First-principles data

According to r2SCAN, a D-type Er2Si2O7(001) slab has a γ_surf of 1.50 J/m².

According to r2SCAN, an ordered Ta0.5Nb0.5O2(100) slab (I41/a, no. 88) has a γ_surf of 1.15 J/m².

At the G0W0 from r2SCAN level, alpha-SrSiO3 (atoms: as cut) shows a theoretical G0W0 band gap of 7.88 eV.

At the r2SCAN+U level, Li7Ta5O16 (P1) (no spin) shows a ρ of 6.60 g/cm3.